Au6Bi3SeTe2 (space group #8), same cell size and shape as Au6Sb3Te2Se; PBEsol; average DOS within approximately ±0.4 eV of the Fermi level 0.386 states/eV per atom
VGe (space group P213); PBEsol; average DOS within approximately ±0.4 eV of the Fermi level 0.642 states/eV per atom
magnesium gold fluoride (MgAuF4) (space group #14); PBEsol; average DOS within approximately ±0.4 eV of the Fermi level 0.289 states/eV per atom
Cu2HfRh2ScSi4 (space group #21); r2SCAN-L; average DOS within approximately ±0.4 eV of the Fermi level 0.524 states/eV per atom
Mg3ZnCd (space group Cm); HSEsol; average DOS within approximately ±0.4 eV of the Fermi level 0.273 states/eV per atom
Hf2ZrTa3Fe6 (space group Cmmm); optB88-vdW; average DOS within approximately ±0.4 eV of the Fermi level 0.761 states/eV per atom; spin polarization near E_F 50.69 %; maximum atom-resolved spin moment 0.742 Bohr magnetons
Al4Ba2Eu2Ga3In (space group #107); r2SCAN; average DOS within approximately ±0.4 eV of the Fermi level 0.883 states/eV per atom; spin polarization near E_F 75.25 %; Voigt–Reuss–Hill shear modulus 23.67 GPa; Young's modulus (Voigt–Reuss–Hill average) 57.35 GPa; elastic stiffness c11 84.75 GPa; elastic stiffness c12 3.14 GPa
intermetallic Ca3MgCdAl (space group #139); LDA (VWN); average DOS within approximately ±0.4 eV of the Fermi level 0.663 states/eV per atom